First-principles data

In experiments on Bi2S3 (Pnma), the band gap is 1.3 eV (direct). Calculations on orthorhombic Bi₂S₃ with HSE12 yield a calculated VBM–CBM gap of 2.26 eV.
Calculations on trigonal Ba2 Mn1 Se6 Ti1 in P-3m1, #164 ((0001)-plane biaxial strain: +0.75%) with r²SCAN+SOC (remark: not the ground state) yield a magnetization M of 0.30 μB/atom.